Formula, Space group, System, Theory, Remark, Result
RbLi2F3 (rubidium lithium fluoride), Immm, "(100) slab, 3.8 Å thin film", HISS, -, electron affinity 0.76 eV
TiIrSi, Pnma, -, HSE12, -, density of states within about 0.4 eV of the Fermi level 0.440 states/eV per atom
Zr2Pd2Au, Cmcm, -, PBEsol, -, elastic Debye temperature 274.8 K
PdNiAuIn2, P3m1, "(11-20) surface, 8.8 Å film", HISS, -, work function 4.50 eV
Ba4TeI4, C2/m, -, HISS+SOC, -, theoretical band gap 0.00 eV
Ni8Sb, I4/mmm, -, PBEsol, -, volume 11.2 Å³ per atom
Ge6TeSe5(010), Cm, 17.8 Å thin film, LAK, -, theoretical band gap 0.85 eV
Sc5Co4Sn intermetallic, P4/mmm, "(110) slab, 4.3 Å thin film", PBEsol+DMFT, -, theoretical band gap 0.00 eV
D019 WIr3, P6_3/mmc, "Sn substitutional on W (Sn_W), 1/6 substitution", r2SCAN, -, lattice constant a 5.523 Å; lattice constant c 4.419 Å; mean distance from the doped site to its 12 nearest neighbours 2.791 Å; change in volume per atom 1.068 %
Cs2Li2SeS, P-1, -, PBEsol, doubtful: it relaxed to a cell whose proportions differ from the given one's by over 8%, formation energy -1.03 eV per atom
La8SiBi5, I-4, "neutral Bi vacancy (site 1 of 2), 28-atom cell", HSE06, -, density of states within about 0.4 eV of the Fermi level 0.823 states/eV per atom
HfTi2Al4 intermetallic, I4/mmm, "(101) slab, 8.3 Å thin film", r2SCAN, -, surface energy 1.84 J/m²
Ge4Si7C, R3, "neutral Si vacancy (site 2 of 5), 24-atom cell, from the pure elements", PBEsol, -, formation energy 1.78 eV
wurtz-stannite MgCu2SiS4, -, "Sr substitutional on Mg (Sr_Mg), 1/4 substitution", PBEsol, -, substitution energy -1.01 eV
Rh2Pt5 intermetallic, C2/m, -, LDA, -, density of states within about 0.2 eV of the Fermi level 1.880 states/eV per atom
H2Cu3O2F4, P2_1/c, "neutral vacancy on the Cu sublattice (V_Cu) (site 2 of 2), 44-atom host supercell, chemical potentials taken from the elemental phases", r2SCAN, not the ground state; doubtful, formation energy 3.38 eV
Ta8Pt, I4/mmm, "(100) surface, 14.4 Å film", r2SCAN+SOC, -, theoretical band gap 0.00 eV
PbAl2TiO6 (lead aluminum titanium oxide), C2/c, "(001) slab, 8.3 Å thin film", r2SCAN+rVV10, -, surface energy 1.21 J/m²
Hf3Zr3In8 intermetallic, Amm2, -, PBEsol, -, volume 22.9 Å³ per atom
Pd2Pt3Ni2 intermetallic, Fmm2, -, PBEsol, -, volume 13.6 Å³ per atom
Ga2GeO5, C2/c, -, MACE-MPA-0 (machine-learned potential), -, formation energy -1.90 eV per atom
Mn4GaAl3 intermetallic, Pmmm, "neutral Al-on-Mn antisite defect (Al_Mn) (next to 6 Al, 2 Ga and 4 Mn), 32-atom host supercell, chemical potentials taken from the elemental phases", r2SCAN, -, formation energy 0.60 eV
SrSiO3(010), Pna2_1, 22.5 Å thin film, LDA, -, electron affinity 1.46 eV
Ca3LaGe2 (calcium lanthanum germanide), Pmc2_1, "(110) slab, 12.7 Å thin film", r2SCAN+D3(BJ)-ATM, -, density of states within about 0.2 eV of the Fermi level 0.451 states/eV per atom